Task: estimate the r²SCAN+rVV10 on rescaled rev-vdW-DF2 geometries result for a layer of atomic F on the Al-terminated θ-CuAl2(001) surface (5.5 F atoms/nm²) (remark: the same calculation in rev-vdW-DF2 missed its lab check on pure metals).
Answer: mean adsorption energy per F atom (F taken from gaseous HF minus ½ H2, negative if exothermic) -1.95 eV